First-principles data

We ran DFT-PBEsol on the (010) orthorhombic Bi$_2$O$_3$ surface (Pbcn, no. 60) (film 5.2 angstroms in thickness) and found that its surface energy is 0.27 J/m2.

When the (110) tetragonal Sc$_4$Y$_5$Mg surface (P4/mmm, no. 123) (film 9.7 angstroms in thickness) is calculated with PET-OMAD-S (machine-learned potential), the surface energy is 0.91 J/m2.

We ran DFT-PBEsol on the (100) orthorhombic In$_2$PSb surface (Ima2, no. 46) (film 10.9 angstroms in thickness) and found that its surface energy is 0.48 J/m2.

When the (11$\bar{2}$0) hexagonal Zr$_4$GeC$_2$As surface (P$\bar{6}$m2, no. 187) (film 8.4 angstroms in thickness) is calculated with r²SCAN+D3(BJ), the surface energy is 2.27 J/m2.

We ran r²SCAN+SOC on the (100) tetragonal RuSrPF surface (P4/nmm, no. 129) (film 6.0 angstroms in thickness) (remark: doubtful: it includes the strain energy of another functional's geometry) and found that its surface energy is 1.35 J/m2.

We ran SevenNet-0 (machine-learned potential) on the (100) tetragonal Ni$_5$Pt$_4$ surface (I4/mmm, no. 139) (film 15.6 angstroms in thickness) and found that its surface energy is 1.99 J/m2.

We ran DFT (r2SCAN) on the (010) monoclinic Ga$_4$InP$_4$As surface (Cm, no. 8) (film 7.9 angstroms in thickness) and found that its surface energy is 0.79 J/m2.

We ran MS-PBEl on the (010) surface of IrSnTe4 (C2/m) (8.2 Å film) (remark: doubtful: it includes the strain energy of another functional's geometry) and found that its surface energy is 0.57 J/m2.